Computed values

Formula, System, Functional, Nearest-neighbor Er-C distance (charge state +1) [Å], "Δr(Er) from the lattice site, q = +1 [Å]"
4H-SiC, "Er-for-Si substitution, 2a site, CN = 4 (C), d_avg = 1.88 Å", DFT-r2SCAN, 2.20, 0.20